DFT results

* Cu<sub>3</sub>ZrO<sub>4</sub> [C2/c, No. 15]: r2SCAN volume 12.6 Å³ per atom